Calculated properties

- pristine rutile TiO2(110), In atom (in C2H6In; bonded to 2 C, and to 2 O of the surface) of the adsorbed product of the step InMe3 → InMe2* + Me*, 0.87 nm⁻² coverage: r²SCAN+rVV10 (remark: the product may have lower forms) min. In-C bond distance 2.14 Å, maximum bond distance r_max(In–C) 2.15 Å, distance from adsorbate In to the bonded surface O atom 2.24 Å, height relative to the topmost heavy atom of the surface before adsorption 1.7 Å